Simulation summary

Within LAK with a full core hole on r2SCAN geometries, an O atom (neighbours Zn at 2.00 Å (which has 4 O), Zn at 2.03 Å (4 O), In at 2.08 Å (4 O), In at 2.20 Å (5 O); 2.93 Å from the defect) at an O vacancy (charge 0; the missing O was bonded to 2 In and 2 Zn; nearest metals Zn at 1.8 Å, In at 1.9 Å, Zn at 2.2 Å, In at 2.5 Å and In at 2.9 Å) in amorphous 2:1:2 indium-gallium-zinc oxide (1 eV broadening applied, energy calibrant: measured ZnO peak) (remark: not checked against measurements; a learned potential made the glass; it may ionize in a larger cell) is found to have a peak cross-section of the O K-edge absorption (1st of 5 peaks) of 1.07 Mb, a peak cross-section of the O K-edge absorption (2nd of 5 peaks) of 0.89 Mb, a peak cross-section of the O K-edge absorption (3rd of 5 peaks) of 0.45 Mb, a peak cross-section of the O K-edge absorption (4th of 5 peaks) of 0.47 Mb and a peak cross-section of the O K-edge absorption (5th of 5 peaks) of 0.47 Mb.
Tricarbonyl(2,3-dimethylbutadiene)ruthenium adsorbed on a full inhibitor layer of butylphosphonic acid (bound by BuPO3H2 → PC4H10O3* + ½ H2; 5.7 per nm²) on bare Ru(0001) surface (1.57 nm² supercell) was studied in transition-state theory on optB88-vdW//r2SCAN+rVV10 (remark: not checked against measurements; the reference layer relaxed to a lower form; with estimated vibrations), where its log10 of the rate constant of molecular desorption in s⁻¹ (150 °C) equals 10.4, its log10 of the rate constant of molecular desorption in s⁻¹ (250 °C) equals 12.0 and its log10 of the rate constant of molecular desorption in s⁻¹ (350 °C) equals 13.0.
An In atom (neighbours O at 2.06, 2.14, 2.21 and 2.30 Å; H at 1.78 Å; nearest metal In at 3.14 Å; 1.78 Å from the defect) at an O vacancy holding one H (charge -1; as H on metal; the missing O was bonded to 3 In and 1 Zn; nearest metals In at 2.0 Å, In at 2.1 Å, Zn at 2.3 Å, In at 2.5 Å and Zn at 3.3 Å) in amorphous 2:1:1 indium-gallium-zinc oxide was studied in r2SCAN ΔSCF (remark: not checked against measurements; a learned potential made the glass; it may ionize in a larger cell; metals trap two of the electrons, and in HSE06 such forms are almost never as stable as charge +1; includes a lasting rearrangement of the glass; without the cell's charged background, about 0.2 eV higher per unit of positive charge), where its core-level In 3d binding-energy shift (relative to its element's mean in the defect-free film) equals -0.02 eV.
An In atom (with a share of the trapped electrons; neighbours O at 2.11, 2.21 and 2.39 Å; nearest metal Ga at 2.97 Å; 1.5 Å from the defect) at an O vacancy (charge 0; the missing O was bonded to 1 In, 1 Ga and 2 Zn; nearest metals In at 1.5 Å, Ga at 1.8 Å, Zn at 2.2 Å, Zn at 2.7 Å and Ga at 3.5 Å) in a-InGaZnO4 (cooling rate 3 K/ps) was studied in LAK on r2SCAN geometries (remark: such values missed their lab check, which had only other elements; a learned potential made the glass; includes a lasting rearrangement of the glass), where its quadrupole coupling C_Q of ¹¹⁵In equals -482 MHz and its field-gradient asymmetry η equals 0.42.
Zn at the Ga position in CuAu-I ordered GaInAs2 [P-4m2, #115] (In and Ga in alternate (001) planes (the real alloy is mostly random), charge -1, atom: In with 4 As at 2.60 to 2.64 Å, 4.1 Å from the defect) was studied in HSE06 ΔSCF on r2SCAN geometries (remark: such values missed their lab check, which had only other elements; one k-point can split like atoms by about 0.3 eV), where its core-level In 3d binding-energy shift (relative to the perfect crystal) equals -0.26 eV.
Ru(CO)5 on CsCl-type RuSi(110) terminated by both Ru and Si was studied in rev-vdW-DF2 (remark: this method missed its lab check), where its adsorption energy (negative if bound) equals -2.03 eV and its formation energy (against Ru(s), CH4(g), H2O(g) and H2(g)) equals 8.31 eV.
Mo(PF3)4 adsorbed on Si-terminated Mo3Si(110) was studied in optB88-vdW//rev-vdW-DF2 (remark: the same calculation in rev-vdW-DF2 missed its lab check), where its formation energy (against Mo(s), HF(g), PH3(g) and H2(g)) equals -9.76 eV.
Within binary-encounter-Bethe (BEB) theory on Hartree-Fock orbitals with an ωB97M-V threshold, gaseous SiCl (name: chlorosilylidyne radical) (remark: not checked against measurements) is found to have a total electron-impact ionization cross section at 50 eV of 7.13 Å², a total electron-impact ionization cross section at 70 eV of 7.08 Å², a total electron-impact ionization cross section at 100 eV of 6.52 Å², a total electron-impact ionization cross section at 200 eV of 4.78 Å², a total electron-impact ionization cross section at 500 eV of 2.64 Å² and a total electron-impact ionization cross section at 1000 eV of 1.56 Å².
Within PBEsol + Boltzmann transport with a constant mean free path, PdBaSi3 [I4mm, #107] (r2SCAN-optimized geometry) (remark: the same calculation in r2SCAN missed its lab check) is found to have an apparent carrier density from the size of the mean Hall coefficient at 295 K of 11.2 ×10²² cm⁻³ and a Hall mobility at 295 K per nm of mean free path of 0.362 cm²/(V s).
Within r2SCAN+rVV10, the band of the skeletal bend at S bonded to C and three Mo (mixed with the Mo-S stretch of S bonded to C and three Mo; skeletal bend at Mo bonded to 10 Mo and S; one mode per cell) at the reacting site after the step EtSH → SEt* + H* (EtSH dissociates at a bond to H) on bare Mo(110) (1.1 nm² cell) (remark: the product may have lower forms) is found to have a share of the named motion in the band of 26 %.
the C11b MoSi2(110) / one sheet of h-BN / C11b MoSi2(110) junction (listed from the bottom up, matched at 1:3:1 surface cells, strained by up to 2.2%, close-packed rows parallel, taking the sheet's zigzag rows) was studied in r2SCAN+rVV10 (remark: the same calculation in r2SCAN missed its lab check; an idealized interface), where its work of adhesion (between the h-BN and the upper MoSi2) equals 0.80 J/m².
Within DFT-HSE06, B at the O position in ZrHfO4 [Cmmm, #65] (4j position with 2 Hf + 1 Zr coordination, d_mean = 2.10 Å) is found to have a distance from the B atom to its nearest neighbour, O (charge +5) of 1.38 Å, a displacement of the B atom from the lattice site (charge +5) of 2.36 Å, a distance from the B atom to its nearest neighbour, O (charge +3) of 1.51 Å, a displacement of the B atom from the lattice site (charge +3) of 1.91 Å, a distance from the B atom to its nearest neighbour, Zr (charge -3) of 2.15 Å and a displacement of the B atom from the lattice site (charge -3) of 0.74 Å.